Calculated properties

We ran HISS on Zn on Hf's site near the interface of amorphous HfO2 on amorphous InGa3Zn2O8 (0.9 Å into the amorphous HfO2 from interface 2, at a site bonded to 6 O) (remark: one site in one model; includes a wider rearrangement of the stack; involves a charge at which the stack's own anions bond to each other; not converged with the cell's size; the same calculation in HSE06 missed its lab check) and found that its transition level above valence band of amorphous InGa3Zn2O8 (+2/0) is 1.20 eV. When the band of the antisymmetric Ge-Si stretch of SiH bonded to two Ge and Si (mixed with the motion of the slab's own bonds; one mode per cell) at the reacting site after the step SiH2* → SiH* + H* (bridging neighbouring atoms of two dimers in one row (Ge and Ge)) on otherwise clean Si(001)-2×1, with its top layer of Ge (simulation cell of 2.4 nm²) is calculated with PBEsol (remark: the product may have lower forms), the mean length of the stretching bonds is 2.407 Å. When Sc on Al's site next to interstitial N in wurtzite AlN in P63mc (charge +2, spin 1/2, about Cs symmetry, nucleus: Al with 4 N at 1.85 to 1.95 Å, 4.49 Å from the atom with the most spin, mean of 2 alike) is calculated with DD-PBE0 on HSE06 geometries, the quadrupole coupling eQVzz/h of ²⁷Al is -6.91 MHz and the net spin on the atom (in its Voronoi cell) is 0.002 electrons. We ran ωB97X-D3(BJ) on gaseous Ni(SiHCl2)Cl and found that its dipole moment is 3.37 D.